Calculations on Ca3GaSb3 in Cmce with r2SCAN+rVV10 yield an average atomic basin volume of calcium from Bader analysis of 15.5 Å³, an average atomic basin volume of gallium from Bader analysis of 18.4 Å³ and an average atomic basin volume of antimony from Bader analysis of 48.1 Å³.